| Compound | Case | Theory | Remark | ¹¹⁵In hyperfine tensor average (A$_{xx}$ + A$_{yy}$ + A$_{zz}$)/3 [MHz] | ¹¹⁵In hyperfine coupling tensor principal component (smallest in magnitude) [MHz] | ¹¹⁵In hyperfine coupling tensor principal component (intermediate in magnitude) [MHz] | A$_{max}$(¹¹⁵In) (hyperfine principal value of largest magnitude) [MHz] |
|---|---|---|---|---|---|---|---|
| low-density a-InGaZnO$_4$ (ρ = 5.24 g/cm³) | In atom (neighbours O at 2.05, 2.17, 2.18, 2.19, 2.29 and 2.60 Å; nearest metal Zn at 3.14 Å; 4.47 Å from the defect) at an O vacancy (charge +1; the missing O was bonded to 2 Ga and 1 Zn; nearest metals Ga at 1.8 Å, Ga at 1.8 Å, Zn at 2.2 Å, Ga at 3.2 Å and In at 3.4 Å) | HSE06 on r2SCAN geometries | not checked against measurements; a learned potential made the glass; this method's Ga and In couplings were 30 to 70% too small in two measured radicals; the isotropic part lacks core polarization; this form is never the stable one in HSE06 | 80.7 | 78.2 | 78.3 | 85.5 |